r²SCAN predicts that TlAlO2 (space group No. 227) (remark: has imaginary modes) has a most negative phonon frequency of -169 1/cm, a high-frequency edge of the phonon DOS of 991 1/cm and a frequency of the uppermost LO branch as q → 0 of 984 1/cm.